Computed values

## adsorbed Cl atom on the Si-terminated (011) surface of IrSi (cell axes b < a < c) carrying 5.1 preadsorbed F per nm², surface cell area 1.57 nm²
rev-vdW-DF2 results
shortest bond from adsorbate Cl to surface Ir: 2.45 Å